First-principles data

MoOCl4(a) → MoOCl3(a) + Cl(a) on the Mo(110) surface with a preadsorbed oxygen density of 10.7 atoms/nm², 1.12 nm² cell by rev-vdW-DF2 (remark: the layer has a lower arrangement that the search missed; the barrier may be far too high, as the path may not begin at the reactant's lowest pose; the layer rearranges into a higher form than its reference, and a lower one may exist; a lower path, on which other bonds change too, may exist) => Mo-Cl bond length in the transition state (breaking bond) 2.95 Å, absolute value of the transition-state imaginary frequency, frozen slab 77 cm-1, net QTAIM charge on the adsorbate in the transition state -1.24 e, ΔE_ZPE‡ for the forward reaction -0.01 eV
amorphous mixed oxide of indium, gallium and zinc in the atomic proportions 1:3:2, O atom (bonded to 2 Ga and 1 Zn; 2.43 Å from the defect) at an O vacancy holding one H (charge -1; as H on metal; the missing O was bonded to 2 In, 1 Ga and 1 Zn; nearest metals In at 2.0 Å, In at 2.2 Å, Ga at 2.2 Å, Zn at 2.3 Å and Ga at 3.5 Å) by HSE06 on r2SCAN geometries (remark: such values missed their lab check; a learned potential made the glass; metals trap two of the electrons, and in HSE06 such forms are almost never as stable as charge +1) => ¹⁷O quadrupole coupling constant (C_Q) 5.23 MHz
reduced-density amorphous InGaZnO4 (ρ = 5.24 g cm⁻³), In atom (neighbours O at 2.16, 2.18, 2.19 and 2.33 Å; H at 1.73 Å; nearest metal In at 3.16 Å; 1.73 Å from the defect) at interstitial H (charge -1; as H on metal; nearest metals In at 1.7 Å, Ga at 3.1 Å, Ga at 3.5 Å, Zn at 3.7 Å and Ga at 3.7 Å) by HSE06 ΔSCF on r2SCAN geometries (remark: not checked against measurements; a learned potential made the glass; usually not the lowest form at this charge; without the cell's charged background, about 0.2 eV higher per unit of positive charge) => In 3d core-level shift (CLS) from the mean In binding energy in the pristine film 0.46 eV
the reaction CH3OH* → CH2OH* + H* on Al-terminated Al3Ta(110) by harmonic transition-state theory on rev-vdW-DF2 (remark: this method missed its lab check on barriers; a lower minimum than the products' lies just after the saddle) => log10 of the reverse rate coefficient in s⁻¹ per surface site at 300 °C, for unit coverages of the reacting species 2.2
an isolated pair of neutral K and Br atoms, lowest electronic state found, relative to the separate atoms by scalar-relativistic MP2 (remark: not checked against measurements) => pair interaction energy at an interatomic distance of 0.4 Å 2393.8 eV, pair interaction energy at an interatomic distance of 0.45 Å 1730.6 eV, pair interaction energy at an interatomic distance of 0.5 Å 1248.9 eV, pair interaction energy at an interatomic distance of 0.6 Å 704.8 eV, pair interaction energy at an interatomic distance of 0.7 Å 436.8 eV, pair interaction energy at an interatomic distance of 0.8 Å 286.4 eV
HN(CH3)2 adsorbed on the Ni/Si termination of NiSi(111) by detailed balance with unit sticking on r2SCAN+rVV10//rev-vdW-DF2 (remark: the same calculation in rev-vdW-DF2 missed its lab check on binding energies) => log10 of the desorption rate constant in s⁻¹ at 200 °C -0.6, log10 of the desorption rate constant in s⁻¹ at 300 °C 2.5, log10 of the desorption rate constant in s⁻¹ at 400 °C 4.6
zinc-blende ZnSe [F-43m], C on Se's site by r2SCAN with HSE06 band edges (remark: the host's gap may be too narrow) => (1-/2-) thermodynamic transition level above the valence band edge 1.29 eV, (1-/2-) thermodynamic transition level below the conduction band edge 1.13 eV
gas-phase ion-pair formation e⁻ + MgCp(SMe) → Mg(SMe)⁺ + Cp⁻ + e⁻ by B2GP-PLYP-D3(BJ)//ωB97X-D3(BJ) (remark: not checked against measurements) => thermodynamic threshold energy at 0 K 8.77 eV
hydroxyl-covered monoclinic HfO2(-111) with OH densities of 2.3 nm⁻² (terminal) and 2.3 nm⁻² (bridging), surface Hf atom (bonded to 6 O, and to Cl of the adsorbate; 1.8 Å below the adsorbate-free surface's top heavy atom; one of 3 alike) beside reacted ZrCl4 (split into Cl3Zr (on Hf and O) and Cl (on Hf)), coverage 0.76 per nm² by HSE06 ΔSCF on r2SCAN+rVV10 geometries (remark: its lab check passed, but had no case like this; other products may be lower; less sure for a transition metal in a compound) => Hf 4f7/2 BE shift from the substrate signal 0.10 eV
the reaction SiI3OC(CH3)(CHC(CH3)(O))* → acac* + SiI3* on Si-terminated IrSi(011) (axes b < a < c), acac: acetylacetonate by r2SCAN+rVV10//rev-vdW-DF2 (remark: the same calculation in rev-vdW-DF2 missed its lab check; only an estimate, as no saddle converged; further bonds break past the saddle) => transition-state energy relative to the gas-phase reactant -1.90 eV
CaZn5 [P6/mmm], r2SCAN structure by LAK => ρλ along the a axis at constant λ 12.6 ×10⁻¹⁶ Ω m², product of bulk resistivity and electron mean free path for current along c, with constant mean free path 11.4 ×10⁻¹⁶ Ω m², product of bulk resistivity and electron mean free path ρ0λ (constant λ, conductivity averaged over directions) 12.1 ×10⁻¹⁶ Ω m²
amorphous mixed oxide of indium, gallium and zinc in the atomic proportions 5:1:3, In atom (bonded to 6 O; 3.72 Å from the defect) at interstitial H (charge -1; as H on metal; nearest metals In at 1.8 Å, Ga at 2.0 Å, Ga at 2.6 Å, Zn at 2.8 Å and In at 3.4 Å) by LAK on r2SCAN geometries (remark: such values missed their lab check, which had only other elements; a learned potential made the glass; usually not the lowest form at this charge) => ¹¹⁵In quadrupolar coupling constant C_Q 193 MHz
supported Ir5 cluster on CH3-modified SiO2(101) (α-cristobalite phase, Si-CH3 density 4.9 nm⁻²) by r2SCAN+rVV10 (remark: this method missed its lab check; reactions weren't searched for, so a lower one may exist) => ΔE (surface-bond-breaking vs lowest-energy intact configuration) -2.09 eV
hydrogen interstitial (H_i) in amorphous Ga-Zn oxide with Ga:Zn = 5:1, 174-atom sample no. 6 by DD-PBE0 + transition-state theory with r2SCAN prefactors (remark: a learned potential made the glass; the activation energy is too high, to judge by measurements) => log10 of the defect diffusion coefficient in cm²/s for charge state +1 at 100 °C -26.4, log10 of the defect diffusion coefficient in cm²/s for charge state +1 at 200 °C -20.8, log10 of the defect diffusion coefficient in cm²/s for charge state +1 at 300 °C -17.2, log10 of the defect diffusion coefficient in cm²/s for charge state +1 at 400 °C -14.6
an isolated pair of neutral S and Ba atoms, lowest electronic state found, head-on collision, by centre-of-mass energy by scalar-relativistic MP2 (remark: not checked against measurements) => distance of closest approach at 1 eV 1.913 Å, distance of closest approach at 3 eV 1.840 Å, distance of closest approach at 10 eV 1.670 Å, distance of closest approach at 30 eV 1.434 Å, distance of closest approach at 100 eV 1.141 Å, distance of closest approach at 300 eV 0.848 Å
Mo self-diffusion along the coincidence interface of Mo(110) with Ta-terminated WC-type TaN(0001), matched at 15:14 surface cells, rotated by 0.4°, TaN strained by 1.4% and -0.7% by DFT (PBEsol) (remark: the same calculation in r2SCAN missed its lab check; an idealized interface) => molybdenum vacancy formation energy 2.84 eV
decomposition CH2CH* → C2H2* + H* over MnP-structured RhSi (011), Si termination, axes b < a < c by rev-vdW-DF2 (remark: this method missed its lab check) => activation barrier relative to the adsorbed reactant 1.10 eV
gaseous MoCl3Br2⁺, singlet, cation of: dibromotrichloromolybdenum by PBE0-D3(BJ)//ωB97X-D3(BJ) (remark: a ground state's spin is unsure) => S–T gap E_triplet − E_singlet (without ZPVE) 0.31 eV
gas-phase ligand exchange Rh(acac)(cod) + BH3 → RhH(cod) + BH2OC(CH3)(CHC(CH3)(O)), acac: acetylacetonate, cod: 1,5-cyclooctadiene by r2SCAN-D4//ωB97X-D3(BJ) (remark: not checked against measurements) => ΔH_rxn at 298 K 8.0 kJ/mol
EtOH adsorbed on Ge(100)-(2×1), with one Cl on each dimer atom, coverage 0.78 per nm², intact by r2SCAN+rVV10 => d_min(H···Cl) for O-H···Cl hydrogen bonds donated by the adsorbate 2.54 Å, largest C-O bond length change upon adsorption 0.018 Å, largest C-H bond length change upon adsorption -0.010 Å
wurtzite AlN [P63mc], Li on Al's site, charge -2, no free-carrier scattering, averaged over directions by r2SCAN + T-matrix and Boltzmann transport (remark: this method missed its lab check on dopants that give free carriers; the defect's scattering is probably a little low) => lattice thermal conductivity at 300 K for a defect concentration of 1 × 10¹⁷ cm⁻³ 344 W/m-K, lattice thermal conductivity at 300 K for a defect concentration of 1 × 10¹⁸ cm⁻³ 342 W/m-K, κ_lat(300 K) at a defect concentration of 1×10¹⁹ cm⁻³ 323 W/m-K, lattice contribution to the thermal conductivity at 300 K with 1 × 10²⁰ defects per cm³ 223 W/m-K, lattice thermal conductivity (LTC) with 1 × 10^21 defects/cm^3 at T = 300 K 87.3 W/m-K
4H-SiC [P63mc], interstitial Ni, 4H polytype, charge +1, spin 1/2, about Cs symmetry, nucleus: C with 4 Si at 1.85 to 2.06 Å and 1 Ni at 1.90 Å, 1.9 Å from the atom with the most spin by PBEsol on HSE06 geometries => isotropic ¹³C hyperfine coupling constant 8.69 MHz, axial component b of the carbon-13 hyperfine tensor (A∥ = a + 2b) 13.2 MHz, N↑ − N↓ in the atom's Voronoi cell 0.135 electrons
gaseous V(NtBu)(NMe2)3 by PBE0-D3(BJ) => magnitude of the dipole moment 0.28 D, ε_HOMO -5.79 eV, computed HOMO/LUMO gap, ΔEH-L 4.82 eV, zero-point vibrational energy 978.7 kJ/mol, S° at T = 298 K 633 J/(mol K), harmonic frequency of the mode with the highest IR intensity 999 cm-1
gaseous YF2, name: yttrium difluoride by ωB97X-D3(BJ) => zero-point energy EZP 0.082 eV
a single H adatom on bare GaN(10-10) by r2SCAN+rVV10 => shortest interatomic distance to N at the top of the lowest hopping barrier 1.63 Å, height above the topmost atom of the clean surface at the saddle point of the lowest-barrier hop 1.24 Å, Bader charge in the transition state (TS) of the easiest hop -0.11 e, Hirshfeld spin moment (absolute value) of the diffusing adatom at the top of the lowest hopping barrier 0.16 Bohr magnetons
a-TiO2 (4.1 OH/nm²), reaction O-H* + TiCl4 → O-TiCl3* + HCl at a full inhibitor layer of acetic acid (bound by AcOH + OH* → C2H3O2* + H2O; 4.1 per nm²), less one molecule per cell,, 1.46 nm² cell, gas at 10 Pa by transition-state theory on HSE06-D3(BJ)//r2SCAN+rVV10 (remark: not checked against measurements; one patch of a glass that a learned potential made; with estimated vibrations) => Arrhenius Ea of the reaction from the adsorbed state at 250 °C 0.35 eV, log10 of the forward rate constant from the adsorbed state (s⁻¹) at 250 °C 9.7, log10 of the back-reaction rate constant in s⁻¹ at 250 °C 8.6, Arrhenius desorption energy E_des of the gaseous product, T = 250 °C 0.28 eV, decadic logarithm of the rate constant for release of the gaseous product from the surface in s⁻¹ at 250 °C 12.5, log10 γ (γ = reaction probability per collision) at 250 °C 0.0
MFM capacitor at 0 V (ferroelectric: tetragonal P4mm PbTiO3 (001), both electrodes: Pt (001)), 21 cation planes thick, ending in PbO, fcc Pt strained to fit the film, abrupt single-domain model, at the interface that the polarization points away from by r2SCAN+rVV10 (remark: not checked against measurements) => distance between the film's outermost cation plane and the first electrode plane 2.61 Å, rumpling of the electrode's first atomic plane 0.30 Å, Bader charge per unit area of the electrode half nearer the interface 0.87 e/nm², mean Bader charge on the outermost oxygen atoms of the film -1.06 e, maximum O–cation rumpling at the film's termination (positive for O outward) 0.47 Å
near-interface Si dangling bond backed by three Si, HfO2 on Si(001), 0.7 Å into the Si from interface 2, the lower (001) face of Si against HfO2, total charge 0, reaction: Si• + H2O → Si-OH + H by LC-ωPBE (remark: one path at one site in one model; the released atom ends up bonded, not free; an end point may not be fully relaxed; more than one step, with one saddle converged; the path dips below its end; not checked against measurements) => ETS − EFS 0.68 eV
interstitially incorporated Cu in amorphous Y2O3, charge 0, mean over cells' lowest sites by DFT (r2SCAN) (remark: not checked against measurements; a learned potential made the glass; charge or spin leaves the guest in some cells; the glass settled further in some cells) => solution energy referenced to bulk Cu 1.58 eV, solution energy relative to a free copper atom -2.32 eV
hydroxyl-covered monoclinic ZrO2(-111) with a bridging OH density of 4.5 × 10¹⁴ cm⁻², C atom (in C9H17N2Zr; bonded to H, 2 C and Zr; one of 5 alike) of the adsorbed product of the step O-H* + ZrCp(NMe2)3 → O-Zr(C5H5)(NMe2)2* + HNMe2, coverage 0.75 per nm² by r2SCAN on r2SCAN+rVV10 geometries (remark: the product may have lower forms) => C Bader charge (ground state) -0.15 e, Q_Bader of C (final state, incl. core-hole charge) -1.29 e, gain in QTAIM electron population of the adsorbate due to the core hole (exaggerates the charge transfer) 0.19, max–min spread in initial-state C 1s chemical shifts among like atoms 0.14 eV
water attack on the SiN_x model cluster Si(NH2)2(OH)-N(SiH3)2 in the aqueous phase with rupture of the Si–N bond, 3 further explicit waters, in pure water, associative path by ωB97M-V/C-PCM//B3LYP-D4 (remark: this method missed its lab check; the change with temperature is unreliable; probably overstates the barrier, as another protonated group would leave first; ωB97M-V's Si-N barriers are far below those from measured etch rates) => log10 of the pseudo-first-order Eyring rate constant per bond in s⁻¹ at 80 °C in pure water 1.6, log10 of the pseudo-first-order Eyring rate constant per bond in s⁻¹ at 160 °C in pure water 2.0
gaseous NiCl2(NCMe), name: (acetonitrile)dichloronickel by binary-encounter-Bethe (BEB) theory on Hartree-Fock orbitals with an ωB97M-V threshold (remark: not checked against measurements; Hartree-Fock's electronic state may differ from DFT's) => maximum total electron-impact ionization cross section 14.7 Å², electron kinetic energy at the ionisation cross-section peak (E_peak) 78 eV